Computed values

HSE06 predicts that an O vacancy decorated with 2 H atoms close to the a-Al2O3/bixbyite-In2O3(001) interface (0.1 Å into the a-Al2O3 from interface 1) (remark: one site in one model; a nearby site is lower; a lower state of another sort isn't counted; a lower structure may be missing; the passivant doesn't stay bonded at the defect; the defect moves or rebonds away from this site; includes a wider rearrangement of the stack; an unsure charge correction; not checked against measurements) has a binding energy (positive if bound) relative to 2 separate atoms of interstitial H 4.9 Å into the amorphous Al2O3 (Fermi level at the VBM of bixbyite In2O3) of 0.99 eV and a binding energy (positive if bound) relative to 2 separate atoms of interstitial H 4.9 Å into the amorphous Al2O3 (Fermi level at the CBM of bixbyite In2O3) of 0.99 eV.